Calculated properties

At the a mean-field microkinetic model on r2SCAN+rVV10//rev-vdW-DF2 (worse than guessing on published processes) level, thermally driven Mo ALD on Mo(321) with a dose of Mo(N(CH3)2)4 followed by a dose of SiH4 (doses: 10 Pa for 2 s then 100 Pa for 10 s, with 5 s purges) (remark: this model missed its lab check; every site acts as a step edge in the model; the model has no sink for the precursor's carbon, so any that stays limits growth; saturation is unsure, as dense layers rebuild the surface; no growth of Mo, with solid MoSi2 favoured; that may be false, as this functional puts deposition too far uphill) shows a net number of Mo atoms deposited per unit area per cycle at 100 °C of 0.00 atoms/nm², a net number of Mo atoms deposited per unit area per cycle at 300 °C of 0.00 atoms/nm² and a net number of Mo atoms deposited per unit area per cycle at 400 °C of 0.00 atoms/nm².